Calculations on a cobalt atom occupying a gallium lattice site (Co(Ga)) in GaN (q = +2) with r²SCAN yield an off-center displacement of Co of 0.01 Å.